* conversion of [Sr(H2O)9]²⁺ to dissolved [Sr(C2O4)(H2O)6] in water with uptake of one C2O4²⁻ and loss of 3 H2O, ligand, in any protonation state: oxalate: ωB97M-V/SMD//B3LYP-D4 with no outer waters (remark: this method missed its lab check; the method's mean absolute error on like measurements is 8.1 log units) decadic logarithm of the complexation constant at 25 °C 7.8, standard Gibbs free energy of reaction at 25 °C -44.4 kJ mol⁻¹
* aqueous equilibrium [HfF4(H2O)2] + F⁻ ⇌ [HfF5(H2O)2]⁻: ωB97M-V/SMD//B3LYP-D4 with 12 explicit outer waters plus a DLPNO-CCSD(T) correction found without them (remark: the same calculation in ωB97M-V/SMD missed its lab check; the method's mean absolute error on like measurements is 2.3 log units) decadic logarithm of the complexation constant at 25 °C 7.2